Calculated properties

cadmium mercury manganese oxide CdHg2Mn2O5 [R3m, No. 160], fixed CdHg2Zn2O5 cell by HSE06 hybrid DFT -> total magnetic moment per atom 0.98 μ_B/atom